Simulation summary

Formula & Space group & Case & Method & Surface energy [J/m²] \\
\hline
NZr$_2$ & P4$_2$/mnm & (201)-oriented surface & PBEsol & 2.43 \\